Simulation summary

formula  case  theory  result
first transition state in the aqueous cleavage of the Si-Si bond of SiH(OH)-SiH2 in the ring SiH(OH)(SiH2)3 (a cluster model of amorphous silicon) by F⁻  3 further explicit waters, etchant at 1 mol/L, associative path; at this point: Si-F forms  B3LYP-D4/C-PCM  r(Si–Si_leaving) 2.352 Å; modulus of the imaginary frequency ωi 108 cm⁻¹; bond-forming Si–F distance 2.134 Å; angle θ between the incipient bond and the bond to the leaving group (LG) 87 degrees
second transition state in the aqueous cleavage of the Si-Si bond of SiH2(OH)-SiH2OH (a cluster model of silicon) by water  3 further explicit waters, in pure water, associative path; at this point: Si-Si breaks  B3LYP-D4/C-PCM  r(Si–Si_leaving) 3.036 Å; modulus of the imaginary frequency ωi 122 cm⁻¹
first intermediate in the aqueous cleavage of the Si-Si bond of Si(AsH2)(SiH3)(OH)-SiH3 (a cluster model of silicon with arsenic) by HF2⁻  3 further explicit waters, etchant at 1 mol/L, associative path; at this point: adduct  B3LYP-D4/C-PCM  r(Si–Si_leaving) 2.346 Å; length of the new Si-F bond 1.795 Å; entering group–reaction centre–leaving group bond angle 94 degrees
the intermediate in the aqueous oxidation of the Si-Si bond of Si(SiH3)2F-SiH3 (a cluster model of silicon) by H2O2  3 further explicit waters, etchant at 1 mol/L, multistep oxidation; at this point: adduct  B3LYP-D4/C-PCM  r(Si–Si_leaving) 2.360 Å; length of the new Si-O bond 1.939 Å; entering group–reaction centre–leaving group bond angle 86 degrees